Computed values

* Ga2AlAsN2 (Pm): revPBE+D3(BJ) (remark: doubtful: it includes the strain energy of another functional's geometry) energy relative to the composition-weighted average of Ga2AlN3 and Ga2AlAs3 in their Pm forms 316.1 meV atom⁻¹